{"compound": "(CH3)3CNH2* dissociation into (CH3)3CNH* + H* on the Mo(110) surface at an acac coverage of 2.3 nm⁻²", "system": "1.75 nm² cell, acac: acetylacetonate", "method": "RPBE//rev-vdW-DF2", "remark": "the layer has a lower arrangement that the search missed; the barrier may be too high, as the path starts above the reactants' lowest state; the clean surface's cell may differ in width", "energy of the transition state less that on the clean surface, both relative to the gas [eV]": 1.54}
{"compound": "cleavage of N2H4* into NH2NH* and H* on the (10-15) face of ruthenium predosed with 1.2 chd per square nanometre", "system": "1.69 nm² cell, chd: 1,3-cyclohexadiene", "method": "r2SCAN+rVV10//rev-vdW-DF2", "remark": "the same calculation in rev-vdW-DF2 missed its lab check on clean surfaces' barriers; the clean surface's cell may differ in width", "energy of the transition state less that on the clean surface, both relative to the gas [eV]": 0.43}
{"compound": "reaction Rh(EtCp)(chd)* → Rh(chd)* + (EtCp)* on Rh(111) precovered with 7.6 O per nm²", "system": "1.57 nm² cell, chd: 1,3-cyclohexadiene", "method": "rev-vdW-DF2", "remark": "this method missed its lab check on clean surfaces' barriers; the layer has a lower arrangement that the search missed; counts from the reactant's rearranged layer; the top may be too high, as its layer is in a higher form than the reactant's; the search may have missed a lower arrangement of the layer; the clean surface's value is doubtful; DFT didn't follow the whole path; it binds differently on the clean surface", "energy of the transition state less that on the clean surface, both relative to the gas [eV]": 1.16}
{"compound": "reaction Ni(CH2CHCH2)(Cp)* → Ni(CH2CHCH2)* + (Cp)* on Al/Ni-terminated NiAl(110) precovered with 2.1 CH3CH(CH2)CH3 per nm²", "system": "periodic surface cell of 0.94 square nanometres", "method": "rev-vdW-DF2", "remark": "this method missed its lab check on clean surfaces' barriers; DFT didn't follow the whole path; the clean surface's value is doubtful; it binds differently on the clean surface", "energy of the transition state less that on the clean surface, both relative to the gas [eV]": -0.53}
{"compound": "decomposition of surface-bound CH3CHCH2 to surface-bound CH2CHCH2 and H on Ir(211) with 7.3 coadsorbed CO per nm²", "system": "periodic surface cell of 1.09 square nanometres", "method": "r2SCAN+rVV10//rev-vdW-DF2", "remark": "the same calculation in rev-vdW-DF2 missed its lab check on clean surfaces' barriers; the layer has a lower arrangement that the search missed; the barrier may be too high, as the path starts above the reactants' lowest state; the layer rearranges into a higher form than its reference, and a lower one may exist", "energy of the transition state less that on the clean surface, both relative to the gas [eV]": 0.82}